{"compound": "tungsten ditelluride", "space_group": "R3m", "method": "phonons at Γ and the response to a field (r2SCAN+rVV10)", "DC dielectric constant specified in the AMSET settings": 15.0, "effective polar phonon energy [meV]": 27}
{"compound": "NaNdBr4", "space_group": "P2/c", "system": "(1 1 -1) surface", "method": "r2SCAN+rVV10", "remark": "perhaps lowered by a distortion", "surface energy per unit area [J/m^2]": 0.2}
{"compound": "FeSi2", "space_group": "Cmce", "experiment": "thermal conductivity = 12 W/(m K) (thermoelectric material), thermal conductivity = 12 W/(m K) (ceramic, 293 K)", "method": "r²SCAN", "phononic thermal conductivity κph parallel to the crystallographic a axis at 300 K from the BTE at the r2SCAN level [W/(m K)]": 26.59, "lattice thermal conductivity along the b axis at 300 K (BTE, r2SCAN) [W/(m K)]": 26.92, "c-axis phonon thermal conductivity κph at T = 300 K (Boltzmann transport equation, r²SCAN meta-GGA) [W/(m K)]": 27.23, "phonon mean free path at which the normalized cumulative κL reaches 0.5 (BTE with r2SCAN, T = 300 K) [nm]": 53.9, "average lattice thermal conductivity κL at 300 K without isotope scattering (Boltzmann transport equation, r2SCAN) [W/(m K)]": 27.83, "relative weight of four-phonon processes in the scattering of heat-conducting phonons at 300 K (r2SCAN Boltzmann transport) [%]": 3.0}
{"compound": "pyrochlore lutetium titanate", "method": "r²SCAN", "remark": "without LO-TO splitting", "highest Γ-point phonon frequency [cm^-1]": 802}
{"compound": "magnesium chromate", "space_group": "Cmcm", "method": "r2SCAN+U", "theoretical band gap [eV]": 2.7}
{"compound": "magnesium hydroxyfluoride", "space_group": "Pnma", "method": "HSE", "theoretical Eg^dir [eV]": 6.89}
{"compound": "Sc3ReO", "space_group": "C2/m", "method": "r²SCAN", "ratio of the second-largest to the largest principal plasma energy": 0.94, "solar absorption efficiency of a flat surface [%]": 54, "visible light transmittance of a film 10 nm thick [%]": 27, "Q_LSP (−ε′/ε″) at 633 nm": 0.00, "reflectivity at 633 nm [%]": 45, "ΔR between polarizations at 633 nm [points]": 3}
{"compound": "Ca3Ga3Al", "space_group": "C2/m", "method": "r²SCAN", "atomic volume [A^3/atom]": 24}
{"compound": "Li4Fe(P3O9)2·4H2O", "space_group": "P-1", "method": "r2SCAN+U", "elastic shear modulus [GPa]": 19, "E [GPa]": 48}
{"compound": "Ca5Au2", "space_group": "C2/c", "system": "(1 1 -1) surface", "method": "r²SCAN", "surface energy per unit area [J/m^2]": 0.6}
{"compound": "chalcopyrite silver gallium telluride", "method": "phonons at Γ and the response to a field (r2SCAN)", "DC dielectric constant specified in the AMSET settings": 12.3, "effective polar phonon energy [meV]": 22}
{"compound": "Cd4Al6O12Te", "space_group": "I-43m", "method": "r²SCAN", "atomic volume [A^3/atom]": 16}
{"compound": "ordered Mg2Ge0.5Si0.5", "space_group": "R-3m", "method": "Boltzmann equation in r2SCAN", "r2SCAN BTE coherent share of κ_lat at 300 K [%]": 3.26, "ratio of κL in the most conductive direction to that in the least conductive at 300 K (Boltzmann transport, r²SCAN)": 1.11, "lowest directional κL at 300 K (r2SCAN, phonon BTE) [W/(m K)]": 6.41, "mean relative spectral width of the phonon modes at 300 K from Boltzmann transport theory at the r²SCAN level [%]": 1.29, "Tr(κL)/3 at 300 K from DFT (r2SCAN) and the Boltzmann transport equation [W/(m K)]": 6.89, "isotropically averaged lattice contribution to the thermal conductivity for a crystallite size of 20 nm at 300 K (DFT, r2SCAN) [W/(m K)]": 3.28}
{"compound": "La5Bi4Te", "space_group": "Immm", "method": "r2SCAN+rVV10", "a-axis plasma energy ħω_p [eV]": 2.64, "ħω_p,b [eV]": 2.73, "c-axis plasma frequency [eV]": 2.47, "ħω_p (largest principal component) [eV]": 2.73}
{"compound": "kesterite copper zinc germanium sulfide", "method": "r2SCANh", "atomic volume [A^3/atom]": 19}
{"compound": "Mg3Ga2S6", "space_group": "R3", "method": "r2SCAN+rVV10 with the gap of HSE06, with independent particles", "largest principal value of the long-wavelength refractive index n∞": 2.12, "Wemple–DiDomenico oscillator energy [eV]": 7.2}